Task: estimate the HSE result for La3IrNi2Sn3 in P-62m.
Answer: theoretical band gap 0.0 eV

Task: estimate the r2SCAN+D3(BJ)-ATM result for Ti incorporated on the Mg sublattice (Ti_{Mg}) in rock salt magnesium monoxide (site fraction 1/27).
Answer: net spin moment of the cell 2 μB and largest spin moment on one atom 1.425 μB

Q: What does GGA-PBEsol give for Mg8PdAu2 in Immm?
A: The volume is 19 Å³ per atom.

Q: What does r2SCAN+rVV10 give for PbGeTeO6 in P312?
A: The hole mass (harmonic mean over directions) is 0.649 m_e.

Task: estimate the r²SCAN result for Al incorporated on the Ge sublattice (Al_{Ge}) in BaAu3Ge in C2/m (site fraction 1/6).
Answer: substitution energy -0.6 eV

Task: estimate the AM05 result for the (0 1 0) surface plane of FeBi2HfO6 in P21/c (film thickness 12.0 Å) (remark: doubtful: it includes the strain energy of another functional's geometry).
Answer: surface energy 0.9 J/m²

Task: estimate the r2SCAN+SOC result for Zn incorporated on the Al sublattice (Zn_{Al}) (10-fold site) in ScV4Al8 in I4/mmm (site fraction 1/16).
Answer: substitution energy 0.7 eV

Task: estimate the SevenNet-0 (machine-learned potential) result for neutral antisite Mn on the Al sublattice (Mn_{Al}) in MnAu5Al in P4/mmm (28 atoms per supercell, pure elements as reference).
Answer: formation energy 1.2 eV

Q: What does HSE give for a neutral As interstitial in FeZrAs2 in P4/nmm (32-atom cell, from the pure elements) (remark: doubtful: it includes the strain energy of another functional's geometry)?
A: The formation energy is 4.5 eV.

Task: estimate the r²SCAN result for a neutral missing Fe atom (v_{Fe}) in CaFeSn3 in I4mm (25 atoms per supercell, pure elements as reference).
Answer: formation energy -0.3 eV

Q: What does r²SCAN give for Cd incorporated on the Cu sublattice (Cd_{Cu}) in delafossite YCuO2 in R-3m (site fraction 1/7)?
A: The net spin moment of the cell is 1 μB and the largest spin moment on one atom is 0.124 μB.

Task: estimate the PET-OMAD-S (machine-learned potential) result for the (1 1 0) surface plane of Nb3W2Mo in P4mm (film thickness 4.5 Å).
Answer: surface energy 2.7 J/m²